First-principles data

formula & space group & system & method & electron work function [eV] \\
\hline
RhCu5 & R32 & (10-10)-oriented surface, 3.8 Å thick & PBEsol & 4.70 \\